DFT results

At the r2SCAN on r2SCAN+rVV10 geometries level, a Cl atom (in Cl3OW; bonded to W, and to 2 Ru of the surface) of reacted WOCl4 (split into Cl3OW (on Ru) and Cl (on Ru)) on bare Ru(0001) (coverage 0.99 per nm²) (remark: other products may be lower) shows a Bader charge on Cl in the ground state of -0.51 e, a Bader charge of Cl with the core hole (hole charge included) of -0.04 e and a Bader electrons gained by the adsorbate upon core-hole creation (overestimates the charge transfer) of 0.66. At the r²SCAN level, the H interstitial complexed with Cl incorporated on the O sublattice in α-Al2O3 (R-3c) (charge 0, atom: Cl with 4 Al at 2.14 to 2.38 Å and 7 O at 2.64 to 2.76 Å, part of the defect) shows a ground-state Bader charge of Cl of -0.91 e.